Calculated properties

Task: estimate the r2SCAN+rVV10 result for MgO(111) (hydroxylated, initial bridging OH: 13.1 nm⁻², OH replaced by F: 6.6 nm⁻²) (0.92 nm² cell) (remark: from a provisional projection).
Answer: average ICOHP of the F-Mg bonds for added F coordinated to 3 Mg -1.29 eV and average F–Mg ICOBI of added F atoms coordinated to 3 Mg 0.10